{"formula": "quadruple perovskite Cu3Fe4LaO12", "xc": "r2SCAN+U and HSE06", "strongest infrared line [cm-1]": 473, "strongest infrared line's intensity [km/mol]": 11227, "total infrared intensity [km/mol]": 19358, "highest polar longitudinal frequency [cm-1]": 642}
{"formula": "IrNbO6Sr2", "sg": "C2/m", "xc": "r2SCAN meta-GGA", "remark": "without LO-TO splitting", "highest zone-center phonon [cm-1]": 812}